First-principles data

Ba2O5V2 in P4/mmm by r²SCAN+U → crystallographic density D_x 5.88 g/cm³
C20H32O6 in C2 by r²SCAN+rVV10 → crystallographic density D_x 1.26 g/cm³